First-principles data

Task: estimate the ωB97M-V/SMD//B3LYP-D4 result for the aqueous cleavage of the Si-C bond of SiF3-CH2F (a cluster model of a low-k film, as made or after a plasma) by F⁻ (3 further explicit waters, etchant at 1 mol/L, associative path) (remark: this method missed its lab check).
Answer: electronic energy of the first intermediate relative to the separated reactants (adduct) -108.1 kJ/mol, electronic energy of the second transition state relative to the separated reactants (Si-O forms) -90.5 kJ/mol, electronic energy of the second intermediate relative to the separated reactants (adduct) -106.0 kJ/mol, electronic energy of the third transition state relative to the separated reactants (Si-C breaks and H transfer) 16.0 kJ/mol and electronic energy of the product complex relative to the separated reactants -212.0 kJ/mol

Q: What does ωB97M-V/SMD//B3LYP-D4 give for the reaction in which peracetic acid oxidizes the Ge–Si bond of the SiGe model cluster Ge(OH)<sub>2</sub>F–SiH<sub>3</sub> in water (3 extra explicit H2O, [etchant] = 1 M, multistep oxidation pathway) (remark: this method missed its lab check)?
A: The electronic energy of the first intermediate relative to the separated reactants (adduct) is -30.1 kJ/mol, the electronic energy of the second transition state relative to the separated reactants (Si-O forms and Ge-O breaks) is -2.1 kJ/mol, the electronic energy of the second intermediate relative to the separated reactants (with the bond whole) is -8.0 kJ/mol and the electronic energy of the third transition state relative to the separated reactants (Ge-O forms, Ge-Si breaks, O-O breaks and H transfer) is -4.0 kJ/mol.

Q: What does ωB97M-V/SMD//B3LYP-D4 give for the aqueous oxidation of the Si-Si bond of Si(AsH2)(SiH3)(OH)-SiH3 (a cluster model of silicon with arsenic) by H2O2 (3 extra explicit H2O, [etchant] = 1 M, multistep oxidation pathway) (remark: this method missed its lab check)?
A: The electronic energy of the first intermediate relative to the separated reactants (adduct) is 14.2 kJ/mol, the electronic energy of the second transition state relative to the separated reactants (H transfer) is 27.7 kJ/mol, the electronic energy of the second intermediate relative to the separated reactants (adduct) is 16.4 kJ/mol and the electronic energy of the third transition state relative to the separated reactants (Si-O forms, Si-Si breaks, O-O breaks and 3 H transfers) is 39.4 kJ/mol.